Calculated properties

Crystal	Space group	Theory	Bulk modulus [GPa]
Na2HgSe2	No. 72	r2SCAN+rVV10	26